DFT results

Compound  Space group  Functional  Energy of formation [eV/atom]
ZnHfO3  R-3  r²SCAN+D3(BJ)-ATM  -2.8